{"compound": "beta-Ge3N4", "measured": "Ge3N4 (phase not stated): formation enthalpy = -15.1 kcal/mol (298 K)", "method": "GGA-PBE", "remark": "doubtful: it includes the strain energy of another functional's geometry", "energy of formation [eV/atom]": -0.02}
{"compound": "tetragonal LaO4ScZn", "space_group": "I4mm, no. 107", "method": "GGA-PBEsol", "energy of formation [eV/atom]": -2.64}
{"compound": "monoclinic GeSi3Sn3", "space_group": "Cm, no. 8", "method": "LDA+SOC", "remark": "doubtful: it includes the strain energy of another functional's geometry", "energy of formation [eV/atom]": 0.11}
{"compound": "rhombohedral ordered InGa0.5Al0.5O3", "space_group": "R3, no. 146", "method": "MACE-MPA-0+D3(BJ) (machine-learned potential)", "energy of formation [eV/atom]": -2.20}